According to DFT (r2SCAN), Sr5CaAg4In2 in C2/m has a ⟨dNN⟩ (In site, 8-fold coordination) of 3.420 Å.